First-principles data

crystal, space group, case, theory, remark, result
V2AlO4, Imma, "Mn_V defect (6-fold site), 1/8 substitution", AM05, -, electronic density of states near the Fermi level (within about 0.4 eV) 0.514 states/eV per atom; spin polarisation in the vicinity of the Fermi level 79.79 %; total magnetization of the cell 21.95 μ_B; largest single-site spin moment (m_max) 4.260 μ_B
LaB6, Pm-3m, -, PBE, doubtful, electronic density of states near the Fermi level (within about 0.4 eV) 0.131 states/eV per atom
NiTi, P21/m, "Ag substituting for Ni, under -1.5% of biaxial strain in the (010) plane, 25% Ag", LDA, -, electronic density of states near the Fermi level (within about 0.4 eV) 1.116 states/eV per atom
MoVS4, P-6m2, "Va_S⁰ defect (next to 3 V), 24-atom simulation cell", PBE+D3(BJ), -, electronic density of states near the Fermi level (within about 0.4 eV) 0.239 states/eV per atom